3C-CSi [#216], Be replacing Si (Be(Si)), ground-state structure at each charge state q by HSE06 (remark: the spin is unsure; not checked against measurements) => lowest principal elastic dipole moment at charge 0 (positive sign: defect expands the lattice) -1.8 eV, median of the three elastic dipole tensor eigenvalues for the defect with charge 0 (positive when the crystal tends to expand) -0.8 eV, maximum eigenvalue of the elastic dipole tensor Pij for q = 0 (positive = expansive) 2.6 eV